Computed values

Q: What does PBEsol give for a neutral missing Ga atom (v_Ga) in orthorhombic InGaAl2N4 in Amm2 (32-site supercell)?
A: The calculated widest DOS gap near the Fermi level E_F is 0.874 eV and the calculated energy separation between the highest filled and lowest empty states is 0.000 eV.

Q: What does MACE-MPA-0 (machine-learned potential) give for monoclinic Mn2Ta2O7 in C2/m (remark: not the ground state; without LO-TO splitting)?
A: The maximum zone-center phonon frequency (no LO-TO splitting) is 867 1/cm.

Task: estimate the rev-vdW-DF2 result for a nanosheet of Hf4ZrSTe9.
Answer: work function Φ 4.92 eV

Q: What does r²SCAN give for rhombohedral UCo3 in R-3m?
A: The density of electronic states g(E) within roughly 0.4 eV on either side of the Fermi level is 1.445 states/eV per atom.

Q: What does PBEsol give for Ag substituting for Pt (Ag_Pt) in trigonal Hf6PtGe2 in P31m (1/6 substitution)?
A: The substitutional energy is 2.60 eV.

Q: What does PBEsol give for a neutral missing Hf atom (v_Hf) in rhombohedral Hf2MnCo3 in R-3m (24-site supercell)?
A: The density of electronic states g(E) within roughly 0.4 eV on either side of the Fermi level is 1.147 states/eV per atom, the electron spin polarization in an energy window around E_F is 4.08 %, the total spin moment m_s of the cell is 9.805 μB and the maximum local spin moment is 2.075 μB.

Q: What does MS2 give for neutral antisite Au on the Ca sublattice (Au_Ca) in trigonal CaAuAl in P31m (27-site supercell)?
A: The density of electronic states g(E) within roughly 0.4 eV on either side of the Fermi level is 0.494 states/eV per atom.

Q: What does HISS give for monoclinic Cu2CdGeSe3Te in Cm (remark: doubtful)?
A: The calculated widest DOS gap near the Fermi level E_F is 1.140 eV.

Q: What does HSE06 give for Se substituting for S (Se_S) (site 1 of 8) in monoclinic BeCdZn2S4 in Cm (1/16 substitution)?
A: The calculated widest DOS gap near the Fermi level E_F is 2.956 eV and the calculated energy separation between the highest filled and lowest empty states is 2.956 eV.

Q: What does MACE-MPA-0 (machine-learned potential) give for Sn substituting for In in InAl5PAs5 in P3m1 (1 in 4)?
A: The substitutional energy is 0.38 eV.

Q: What does r2SCAN+D3(BJ) give for hexagonal RbZnP in P-6m2?
A: The volume per atom is 25.5 Å^3/atom.

Task: estimate the HSE06 result for Cl substituting for O (site 2 of 3) in ZrMoO5 in C2/c (1 in 20) (remark: doubtful: it relaxed to a cell whose proportions differ from the given one's by over 8%).
Answer: calculated widest DOS gap near the Fermi level E_F 1.943 eV, calculated energy separation between the highest filled and lowest empty states 1.943 eV, total spin moment m_s of the cell 1 μB and maximum local spin moment 0.472 μB

Task: estimate the r²SCAN result for Sn substituting for Pb (next to 2 S, 1 Se and 3 Te) in Pb5SSe2Te2 in Cm (1 in 15) (remark: doubtful: the k-mesh, or the interpolation on it, may be too coarse).
Answer: cell parameter a 14.86 Å, lattice constant b 4.436 Å, unit cell dimension c 10.84 Å and doped-site bond distance d_avg, averaged over the 6 nearest neighbours 3.153 Å

Task: estimate the PBEsol result for triclinic ZnAlGaSeTe3 in P1.
Answer: polycrystalline longitudinal sound velocity 3.507 km/s, polycrystalline transverse sound velocity 2.029 km/s and Debye temperature from elastic constants 220.0 K

Q: What does PBEsol give for a (11-20) surface slab of FrLuSe2 (~8 Å thick, indexed on the ordered crystal's axes, outermost Fr replaced by Rb)?
A: The calculated E_g is 1.91 eV.

Q: What does HSE06 give for Ca substituting for Sr in SrAgSi in P63/mmc (1 in 8)?
A: The substitutional energy is 0.13 eV.

Task: estimate the TM result for rhombohedral Pu2ZnGa3 in R-3m.
Answer: total magnetic moment per atom 1.79 μB per atom

Task: estimate the PBEsol result for a (0 0 1) slab of triclinic Ir3Co4 in P-1 (11.6 Å slab).
Answer: surface energy per unit area 2.90 J m⁻²

Task: estimate the vdW-DF-cx result for a (10-10) film of ScPtSn (about 8 Å thick).
Answer: work function Φ 4.81 eV

Task: estimate the PBEsol result for tetragonal Pb2TiSnO6 in I4mm.
Answer: theoretical density 8.690 g/cm3, average nearest-neighbor distance ⟨d_NN⟩ 2.075 Å, cell parameter a 5.658 Å, unit cell dimension c 8.083 Å, mean nearest-neighbour (NN) distance of titanium for a coordination number of 5 1.946 Å and mean nearest-neighbour (NN) distance of tin for a coordination number of 5 2.043 Å

Task: estimate the sX-LDA result for a (0 1 0) slab of orthorhombic Cd4ZnSe2Te3 in Imm2 (8.8 Å slab).
Answer: calculated E_g 1.78 eV

Task: estimate the r²SCAN result for orthorhombic Cd4HgSSe4 in Imm2.
Answer: hole effective mass (harmonic mean over directions) 0.247 m_0

Q: What does LDA give for Ru substituting for Cu in chalcopyrite CuBSe2 in I-42d (1 in 8) (remark: doubtful)?
A: The total spin moment m_s of the cell is 0.325 μB and the maximum local spin moment is 0.215 μB.

Task: estimate the PBEsol result for a (1 0 0) slab of orthorhombic InAlPAs in Pmn21 (6.1 Å slab).
Answer: valence band maximum below the vacuum level 5.43 eV

Task: estimate the r²SCAN result for I substituting for Te in Cd5S4Te in I-4m2 (1 in 5).
Answer: calculated widest DOS gap near the Fermi level E_F 1.107 eV and calculated energy separation between the highest filled and lowest empty states 0.000 eV
As measured, CdS0.8Te0.2 (alloy) has an optical gap of 2.0 eV (film, direct allowed transition, Tauc plot).

Q: What does PBEsol give for a (0 1 0) slab of monoclinic VMoAs4 in Cm (9.8 Å slab)?
A: The work function Φ is 4.64 eV.

Q: What does r²SCAN give for a (1 0 0) slab of tetragonal MgLaGa2Al in I-4m2 (6.5 Å slab)?
A: The work function Φ is 4.09 eV.

Task: estimate the r²SCAN result for a (11-20) slab of rhombohedral Zn3Al in R-3m (7.0 Å slab).
Answer: density of electronic states g(E) within roughly 0.2 eV on either side of the Fermi level 0.376 states/eV per atom

Q: What does MACE-MPA-0 (machine-learned potential) give for a (10-10) slab of hexagonal Ta2Fe3Co in P63/mmc (12.2 Å slab)?
A: The surface energy per unit area is 2.66 J m⁻².

Q: What does HSE06 give for a (1 0 0) slab of tetragonal Si4CGe3 in I-42m (10.5 Å slab)?
A: The calculated E_g is 0.55 eV.

Task: estimate the r²SCAN result for a neutral missing O atom (v_O) (site 1 of 2) in rhombohedral Ge2HfTiO6 in R3m (40-site supercell).
Answer: average nearest-neighbor outward relaxation at the defect site -0.085 Å and max. displacement of host atoms 0.847 Å

Task: estimate the LDA result for the (001) surface of IrB2 in Pmmn (8.0 Å film).
Answer: density of electronic states g(E) within roughly 0.2 eV on either side of the Fermi level 0.398 states/eV per atom